Computed values

At the PBEsol level, the band of the Si-N stretch of NH bonded to Mo and Si (mixed with the Mo-N stretch of NH bonded to Mo and Si; the lower in wavenumber of 2 such; one mode per cell) at the reacting site after the step N-H* + MoO2Cl2 → N-MoO2Cl* + HCl on Si(100)-(2×1):H,NH2 (one of each per dimer, NH2 at the same end of every dimer in a row) (1.2 nm² surface cell) (remark: not checked against measurements; the product may have lower forms; rough, from few k-points) shows an IR band intensity per simulation cell (sum over both field directions parallel to the surface) of 3.5 km/mol.